formula	space group	system	theory	remark	only stable charge state [e]
cubic GaAs	-	defect pair of Ga-site Zn and As-site O	DFT-HSE06	shallow levels aren't counted	0
monoclinic InGaZnO₄	P2/m, #10	Ga-site Al, ordered arrangement of the alloy atoms	DFT-HSE06	shallow levels aren't counted	0
diamond cubic Si	-	defect pair of the O interstitial and a substitutional C atom	DFT-HSE06	shallow levels aren't counted	0
zinc-blende InP	-	defect pair of In-site Zn and In-site Sn	DFT-HSE06	shallow levels aren't counted	0
α-GaN	-	defect pair of Ga-site Sn and N-site P	DFT-HSE06	shallow levels aren't counted	1
wurtzite ZnO	P63mc	Al on Zn's site	DFT-HSE06	shallow levels aren't counted	1
zinc-blende GaP	F-43m	S on P's site next to Zn on Ga's site	DFT-HSE06	shallow levels aren't counted	0
zinc-blende Si₀.₅Ge₀.₅	-	defect pair of Ge-site P and Ge-site B, ordered arrangement of the alloy atoms	DFT-HSE06	shallow levels aren't counted	0
diamond-cubic Ge	Fd-3m	Bi on Ge's site next to Si on Ge's site	DFT-HSE06	shallow levels aren't counted	1
CuAu-type In₀.₅Ga₀.₅As	-	defect pair of Ga-site Zn and As-site S, ordered arrangement of the alloy atoms	DFT-HSE06	shallow levels aren't counted	0